| Crystal | Space group | System | Method | Remark | Result |
|---|---|---|---|---|---|
| amorphous 1:4:1 indium-gallium-zinc oxide | - | Ga atom (bonded to 5 O; 3.74 Å from the defect) at interstitial H (charge -1; as H on metal; nearest metals Zn at 1.8 Å, In at 1.9 Å, Ga at 2.9 Å, Zn at 2.9 Å and In at 3.1 Å) | r2SCAN | such values missed their lab check; a learned potential made the glass; usually not the lowest form at this charge | quadrupole coupling C_Q of ⁷¹Ga -12.0 MHz; field-gradient asymmetry η 0.38 |
| bixbyite diindium trioxide | Ia3̄, No. 206 | nearest-neighbor Oᵢ–W_In pair, charge +3, C1 symmetry, local vibrational mode: the only one found about its light atoms, mainly a stretch of O-O | r2SCAN | - | share of the mode's kinetic energy (on an O 1.46 Å from the defect's O) 0.50; share of the mode's kinetic energy (on the defect's O) 0.48; angle of the motion from a ⟨110⟩ direction (for the defect's O) 10 degrees |